| Formula | Symmetry | System | Functional | Remark | Result |
|---|---|---|---|---|---|
| ZrCuSi | Pnma | (001) surface, 3.6 Å film | r²SCAN | - | mean density of states in a window of roughly ±0.2 eV centred on EF 0.707 states/eV per atom |
| BiAu₄Pd₄ | - | (100)-oriented film, about 9 Å thick (on the ordered crystal's own axes) | EV93 | - | mean density of states in a window of roughly ±0.2 eV centred on EF 0.500 states/eV per atom |
| NiPt₂Co₃Si₃ (112̄0) surface | P3m1 | 5.7 Å film | GGA-PBEsol | - | mean density of states in a window of roughly ±0.2 eV centred on EF 0.859 states/eV per atom; DOS spin polarization near EF -53.15 %; maximum site-projected spin moment 1.002 μ_B |
| GaRhLa | - | (101̄0)-oriented film, about 12 Å thick (on the ordered crystal's own axes), with Zr for the outermost La | rev-vdW-DF2 | - | mean density of states in a window of roughly ±0.2 eV centred on EF 0.669 states/eV per atom |
| Al₂FeMn (100) surface | I4̄m2 | 7.2 Å film | GGA-PBEsol | - | mean density of states in a window of roughly ±0.2 eV centred on EF 0.636 states/eV per atom; DOS spin polarization near EF -31.53 %; maximum site-projected spin moment 3.462 μ_B |
| SnY₂N (112̄0) surface | R3̄m | 5.2 Å film | GGA-PBEsol | - | mean density of states in a window of roughly ±0.2 eV centred on EF 0.949 states/eV per atom |
| IrMnMoSi (110) surface | F4̄3m | 6.3 Å film | r²SCAN | doubtful | mean density of states in a window of roughly ±0.2 eV centred on EF 0.666 states/eV per atom; DOS spin polarization near EF 11.28 %; maximum site-projected spin moment 3.747 μ_B |
| CuCoRu (101̄0) surface | P3̄m1 | 6.7 Å film | GGA-PBEsol | - | mean density of states in a window of roughly ±0.2 eV centred on EF 1.191 states/eV per atom; DOS spin polarization near EF -14.26 %; maximum site-projected spin moment 1.700 μ_B |